First-principles data

Crystal, Symmetry, System, Theory, Remark, Result, lab value
K2Hf(BO3)2, R-3m, (0001) surface, r2SCAN, -, ionization potential 3.9 eV, -
beta-bismuth orthotantalate, -, -, r2SCAN, -, density 9.22 g/cm³; energy above competing phases 8 meV/atom; cohesive energy 5.99 eV/atom, BiTaO4 (phase not stated): density 9.149 g/cm³ (from XRD lattice parameters)
V4Ga2CN, P-3m1, (01-11) surface, r2SCAN, -, surface energy 2.1 J/m2, -
hcp Tc, P63/mmc, -, r²SCAN+rVV10, -, density 11.53 g/cm³; energy above competing phases 0 meV/atom; cohesive energy 6.65 eV/atom; states at Fermi level 0.89 per eV per atom, "density 11.4 g/cm³ (298 K, from structural data), cohesive energy 158 kcal/mol (298 K)"
BaScF5, No. 15, -, HSE06, -, theoretical least direct gap 8.39 eV, -
Nd3BiO6, No. 206, -, r2SCAN, -, bulk modulus 130 GPa, -
Ca4Mg3 (110) surface, No. 139, -, r2SCAN, -, surface energy 0.6 J/m2, -
Bi3SiS6, No. 2, -, HSE06, -, theoretical band gap 1.5 eV, -
Sr3Ca2Bi3, No. 193, -, r²SCAN+rVV10, the magnetic order is undecided, largest atomic moment 0.06 μB; magnetisation 0.04 T; size of the spin polarisation at Fermi level 27 %, -
PaSc3, No. 187, -, PBEsol, -, theoretical band gap 0.0 eV, -
dititanium trisulfide (Ti2S3), No. 12, (10-1) slab, RPBE, -, adsorption energy of H by RPBE 0.47 eV; adsorption energy of S by RPBE -0.14 eV; adsorption energy of H less that of S by RPBE 0.60 eV, -
In5Bi2Te (310) surface, No. 140, -, r²SCAN+rVV10, -, work function 4.3 eV, -